Task: estimate the r2SCAN+rVV10 result for the reaction Ta-N + HBr → Ta-Br + H-N of one molecule with one Ta-N bond in amorphous Ta3N5 network (at one 1.93 Å bond picked for a low transition state, with the attacked Ta bonded to 6 N, and the leaving N to 2 Ta at an angle of 145° to the bond, before the molecule comes) (remark: a learned potential made the glass).
Answer: q_Bader(attacked Ta) 2.58 e and leaving N Bader charge -1.31 e